{"compound": "a-Y2O3-ZrO2-HfO2 (24.6 mol% ZrO2 and 21.5 mol% HfO2, balance Y2O3)", "method": "r²SCAN", "remark": "a learned potential made the glass", "DC dielectric constant": 23.118}
{"compound": "amorphous Si3N4", "system": "As on Si's site, mean over sites, Fermi level at the valence band's top, against black As and Si", "method": "r²SCAN", "remark": "the same calculation in HSE06 failed its lab check in oxides; a learned potential made the glass", "ΔE_f (charge state +1) [eV]": 3.50, "ΔE_f (charge state 0) [eV]": 5.11, "ΔE_f (charge state -1) [eV]": 6.34}
{"compound": "a-Si0.78Al0.22O0.33N1.04", "method": "r2SCAN+rVV10", "remark": "a learned potential made the glass", "harmonic heat capacity at 500 K [J/g·K]": 0.966, "harmonic heat capacity at 600 K [J/g·K]": 1.03}
{"compound": "a-As35Sb31Se21Te13", "method": "r2SCAN+rVV10", "remark": "a learned potential made the glass; this method failed its lab check; its conductivities tend to be low", "Allen-Feldman thermal conductivity at 600 K [W/m-K]": 0.155}